Simulation summary

## Nd2NiO4 in I4/mmm
PBE results
remark: doubtful
density of states N(E) averaged over approximately E$_F$ ± 0.2 eV: 1.547 states/eV per atom

## monoclinic ordered SnS$_{0.375}$Se$_{0.625}$ in C2/m, no. 12
r²SCAN results
enthalpy of formation: -0.40 eV per atom

## 1T-Cl$_2$V
HSEsol results
remark: not the ground state
computed E$_g$: 3.67 eV

## ordered ZrS$_{1.5}$Se$_{0.5}$, freestanding sheet
r²SCAN results
valence band maximum below the vacuum level: 7.01 eV

## hexagonal P$_2$SbTi$_2$ in P6$_3$/mmc, no. 194
rev-vdW-DF2 results
remark: doubtful
density of states N(E) averaged over approximately E$_F$ ± 0.2 eV: 0.298 states/eV per atom

## cubic AlAuCu$_2$ in Fm-3m, no. 225, at 2.5 GPa
PBE results
min. optical phonon freq. at Γ (imag. as negative): 150.2 cm^-1

## orthorhombic Si$_8$V$_3$W in Immm, no. 71
LDA results
remark: doubtful: it includes the strain energy of another functional's geometry
enthalpy of formation: -0.51 eV per atom

## hexagonal C$_3$Nb$_4$Si in P6$_3$/mmc, no. 194, -3% uniaxial strain along [0001]
r²SCAN results
computed E$_g$: 0.00 eV

## SnMoSSe3 in P3m1
r²SCAN+rVV10 results
density of states N(E) averaged over approximately E$_F$ ± 0.2 eV: 0.294 states/eV per atom

## tetragonal O$_3$Sn$_2$Zn in P4/nmm, no. 129, at 0.5 GPa
PBE+D3(BJ) results
cell volume per atom: 16.9 Å^3/atom

## tetragonal PtS in P4$_2$/mmc, no. 131
r²SCAN results
min. optical phonon freq. at Γ (imag. as negative): 107.8 cm^-1

## Ge3Si5C4 in Pm, +0.8% biaxial strain in the (100) plane
r²SCAN results
remark: doubtful
elastic strain energy: 1.179 meV per atom